Compound, Symmetry, System, Method, Average electron effective mass [m0]
SnSi2O6, C2, -0.75% biaxial strain in the (001) plane, DFT (PBEsol), 0.56
Mg2SnGeN4, Pc, -, DFT (PBE), 0.19
sodium tantalum niobium oxide (Na2TaNbO6), "R3, No. 146", -, AM05, 0.72
Ga2Al3PAs4, "I-4m2, No. 119", -, DFT (PBEsol), 0.14
hafnium zirconium titanium sulfide (HfZrTiS6), "R3, No. 146", -, rSCAN, 0.62
Ca2Mg4AsBi3, "Cm, No. 8", "ε = +2.4% along [001], all other strain components zero", DFT (PBE), 0.04
HfZrO4 (HZO), "Pmmn, No. 59", under uniaxial strain of +1% in the [100] direction, AM05, 0.85
magnesium zinc oxide (MgZn4O5), "I-4m2, No. 119", -4.5% (100) biaxial strain, DFT-LDA, 0.17